Calculated properties

PBEsol on r²SCAN geometries predicts that Li diffusing by the vacancy mechanism in zirconium disilicide in Cmcm (substitutional on the Si site, bound to V_Si, lattice parameters c < a < b) (remark: the same calculation in r2SCAN missed its lab check) has an activation energy of diffusion at a fixed vacancy concentration of 1.33 eV.

RPBE-D3//r²SCAN+rVV10 gives B₂H₆/chlorinated rutile-TiO₂(110) (Cl_t 2.6 nm⁻², Cl_br 2.6 nm⁻²) (coverage 0.87 per nm², reacted: split into B2H5 (on O) and H (on O), 1 B-H bond opened) (remark: not checked against measurements; depends on the slab's thickness; other products may be lower) a reactive adsorption energy from the gas (negative if exothermic) of -1.23 eV.

r²SCAN-D4//ωB97X-D3(BJ) predicts that gaseous Co(CH3N(CH3)NH)Cl has an energy of the doublet relative to the quartet of 6.7 kJ/mol.

r2SCAN gives Al in place of Si at the Pnma-NiSi(010)/TaN(0001) coincidence interface, the latter Ta-terminated and WC-type (1 solute per 1.42 nm², 5:19 surface unit cell match, twist angle 7.4°, TaN strain 3.5% and -3%) (remark: not checked against measurements; an idealized interface, with no sites tried inside the TaN; the host has moments that may be an artifact; the conductor would break within itself first) a free-surface segregation energy from a substitutional site in bulk NiSi (negative if bound) (solute on the TaN fracture surface) of 0.19 eV.

PBEsol on HSE06 geometries gives the Li–Mn complex (Liᵢ–Mn_Ga) in gallium(III) nitride (charge 0, spin 5/2, about Cs symmetry, nucleus: Ga with 4 N at 1.91 to 1.97 Å, 3.04 Å from the atom with the most spin) a net spin on the atom (in its Voronoi cell) of 0.012 electrons.

ωB97X-D3(BJ) predicts that the gas-phase protolysis MgCp2 + HCOOH → Mg(HCOO)Cp + CpH has a Mg-O distance (new bond in the first product) of 2.03 Å, a Mg-O Mayer bond order (new bond in the first product) of 0.90, a Hirshfeld charge on the Mg in the first product of 0.57 e, a H-C distance (new bond in the second product) of 1.11 Å and a H-C Mayer bond order (new bond in the second product) of 0.92.

HSE06 gives a vacancy of Si in HfSiO4 in I41/amd (charge +2, spin 2, about Cs symmetry, nucleus: O with 1 Si at 1.86 Å and 2 Hf at 2.28 to 2.30 Å, 4.56 Å from the atom with the most spin, mean of 2 alike) (remark: a lower, rearranged state exists; the state is in doubt) a net p spin on the atom (in its PAW sphere) of 0.686 electrons.

rev-vdW-DF2 predicts that Al(iPr-amd)I adsorbed on Al-terminated NiAl(100) (iPr-amd: N,N'-diisopropylacetamidinate) (remark: some starts fell apart, so it may be short-lived) has a longest C-N bond length within the adsorbate of 1.58 Å and a Al-I bond length within the adsorbate of 2.58 Å.

DD-PBE0 on r²SCAN geometries gives an interstitial Rh atom in densified a-SiO₂ (charge state +3, E_F at midgap, averaged over the lowest-energy site of each cell) (remark: not checked against measurements; the glass is a bond-switching model) a solution energy (against a free Rh atom) of 3.91 eV.

optB88-vdW//rev-vdW-DF2 gives Cu(Me-amd) adsorbed on Al-terminated θ-CuAl2(001) precovered with 21.9 Cu per nm² (1.46 nm² cell, Me-amd: N,N'-dimethylacetamidinate) (remark: the same calculation in rev-vdW-DF2 missed its lab check on clean surfaces; the surface itself rearranges; the layer rearranges into a lower form than its reference; an adsorbed state may be short-lived; the layer has a lower arrangement that the search missed; the layer is metastable) an adsorption energy (negative if bound) of -4.53 eV.

HSE06 on r²SCAN geometries gives an O atom (bonded to 1 In and 2 Zn; 3.52 Å from the defect) at an O vacancy holding two H (charge 0; as two H on metals; the missing O was bonded to 2 In, 1 Ga and 1 Zn; nearest metals In at 2.0 Å, Ga at 2.3 Å, Zn at 2.6 Å, In at 2.6 Å and Zn at 3.5 Å) in low-density amorphous InGaZnO₄ (4.75 g/cm³) (remark: such values missed their lab check; a learned potential made the glass; includes a lasting rearrangement of the glass) a quadrupole coupling C_Q of ¹⁷O of 6.24 MHz.

optB86b-vdW on r²SCAN geometries predicts that Bi migration by the vacancy mechanism in NbSi2 in P6222 (on Si's site, paired with a vacancy of Si) (remark: the same calculation in r2SCAN missed its lab check) has an activation energy of diffusion at a fixed vacancy concentration of 0.40 eV.

PBEsol gives the band of the Si-O stretch of OH bonded to Si (mixed with the motion of the slab's own bonds; one mode per cell) at the reacting site after the step O-HfBr3* + H2S → O-HfBr2(SH)* + HBr (earlier: HfBr4 binds at O-H and loses Br as HBr) on OH-terminated α-cristobalite SiO₂(101) with 4.9 single Si-OH groups per nm² (cell area 1.6 nm²) (remark: such values missed their lab check in r2SCAN+rVV10; the product may have lower forms) a harmonic wavenumber of 935 cm-1.

rev-vdW-DF2 predicts that the loss of one H atom from adsorbed CH₂C(CH)NCCHN to the Co/Si-terminated CoSi₂(110) surface, leaving CH₂C(C)NCCHN* and H* (remark: not checked against measurements) has a reaction energy (each species adsorbed separately) of 0.96 eV.

r²SCAN+rVV10//rev-vdW-DF2 predicts that Ru(Me-amd) adsorbed on Ru(10-15) precovered with 13.3 O per nm² (1.35 nm² cell, Me-amd: N,N'-dimethylacetamidinate) (remark: the same calculation in rev-vdW-DF2 missed its lab check on clean surfaces; the layer rearranges into a higher form than its reference, and a lower one may exist; the search may have missed a lower arrangement of the layer) has a formation energy (against Ru(s), CH4(g), NH3(g) and H2(g)) of 4.68 eV.

PBE0-D3(BJ) on r²SCAN+rVV10 geometries gives one triplet O2 molecule in glassy Y₂Si₂O₇ (at one cell's bottleneck, in a ring of 2 Y, 4 Si and 6 O atoms, centred 1.34 Å from the nearest atom of the undisturbed glass, closest contact O to O 2.39 Å) (remark: not checked against measurements; a learned potential made the glass; bonds of the glass change; the search can miss sites where the gas takes an electron or reacts; a lower path may be missing) a barrier to permeation (highest point of the easiest path through the glass, relative to the free gas) of 2.64 eV and a barrier to diffusion (highest point of the easiest path through the glass, relative to the lowest site) of 2.21 eV.